{"compound": "low-density amorphous structure of InGaZnO4 at 4.75 grams per cubic centimetre", "system": "Ga atom (neighbours O at 1.85, 1.85, 1.87 and 1.88 Å; nearest metal In at 3.06 Å; 3.54 Å from the defect) at an O vacancy holding one H (charge 0; as H on metal; the missing O was bonded to 2 In and 1 Ga; nearest metals Ga at 1.7 Å, In at 2.7 Å, Zn at 3.3 Å, Ga at 3.3 Å and In at 3.4 Å)", "method": "HSE06 on r2SCAN geometries", "remark": "not checked against measurements; a learned potential made the glass; this method's Ga and In couplings were 30 to 70% too small in two measured radicals; the isotropic part lacks core polarization", "⁶⁹Ga isotropic HFC constant [MHz]": 72.3, "⁶⁹Ga hyperfine tensor eigenvalue closest to zero [MHz]": 70.5, "⁶⁹Ga HFC tensor principal value of intermediate magnitude [MHz]": 72.6, "principal ⁶⁹Ga HFCC (largest in magnitude) [MHz]": 73.9}
{"compound": "amorphous GaZnO_x (Ga/Zn = 1/1)", "system": "Ga atom (neighbours O at 1.83, 1.83, 1.90 and 1.90 Å; nearest metal Zn at 3.07 Å; 7.18 Å from the defect) at an O vacancy holding one H (charge 0; as H on metal; the missing O was bonded to 1 Ga and 3 Zn; nearest metals Zn at 2.0 Å, Zn at 2.0 Å, Ga at 2.0 Å, Zn at 2.1 Å and Zn at 3.6 Å)", "method": "HSE06 on r2SCAN geometries", "remark": "not checked against measurements; a learned potential made the glass; this method's Ga and In couplings were 30 to 70% too small in two measured radicals; the isotropic part lacks core polarization; this form is never the stable one in HSE06", "⁶⁹Ga isotropic HFC constant [MHz]": 87.0, "⁶⁹Ga hyperfine tensor eigenvalue closest to zero [MHz]": 83.0, "⁶⁹Ga HFC tensor principal value of intermediate magnitude [MHz]": 83.0, "principal ⁶⁹Ga HFCC (largest in magnitude) [MHz]": 95.0}
{"compound": "amorphous GaZnO_x (Ga/Zn = 5/1)", "system": "Ga atom (neighbours O at 1.83, 1.92 and 1.96 Å; H at 2.19 Å; nearest metal Ga at 2.87 Å; 1.34 Å from the defect) with the most spin in its sphere at an O vacancy holding one H (charge 0; as H on metal; the missing O was bonded to 3 Ga; nearest metals Ga at 1.3 Å, Ga at 1.7 Å, Ga at 2.8 Å, Ga at 3.3 Å and Ga at 3.5 Å)", "method": "LAK on r2SCAN geometries", "remark": "not checked against measurements; a learned potential made the glass; the isotropic part lacks core polarization; this form is never the stable one in HSE06", "⁶⁹Ga isotropic HFC constant [MHz]": 1788, "⁶⁹Ga hyperfine tensor eigenvalue closest to zero [MHz]": 1732, "⁶⁹Ga HFC tensor principal value of intermediate magnitude [MHz]": 1737, "principal ⁶⁹Ga HFCC (largest in magnitude) [MHz]": 1894}
{"compound": "amorphous Ga2O3", "system": "Ga atom (neighbours O at 1.84, 1.87, 1.90, 2.00 and 2.10 Å; nearest metal Ga at 2.91 Å; 1.99 Å from the defect) at an O vacancy (charge +1; the missing O was bonded to 3 Ga; nearest metals Ga at 1.7 Å, Ga at 2.0 Å, Ga at 2.3 Å, Ga at 3.1 Å and Ga at 3.2 Å)", "method": "r2SCAN meta-GGA", "remark": "not checked against measurements; a learned potential made the glass; this method's Ga and In couplings were 30 to 70% too small in two measured radicals; the isotropic part lacks core polarization; this form is never the stable one in HSE06", "⁶⁹Ga isotropic HFC constant [MHz]": 83.0, "⁶⁹Ga hyperfine tensor eigenvalue closest to zero [MHz]": 72.0, "⁶⁹Ga HFC tensor principal value of intermediate magnitude [MHz]": 74.0, "principal ⁶⁹Ga HFCC (largest in magnitude) [MHz]": 102}